| Formula | System | Theory | Remark | Stable charge across the gap of β-Ga2O3 [e] |
|---|---|---|---|---|
| H interstitial near the interface of a-SiO2 and the (-201) face of β-phase Ga2O3 | distance to interface 2 = 1.6 Å, in a-SiO2, CN(O) = 1 at q = +1, CN(Ga) = 1 at q = -1 | DFT-r2SCAN | one site in one model; shallow levels aren't counted; its depth differs with its charge | 1 |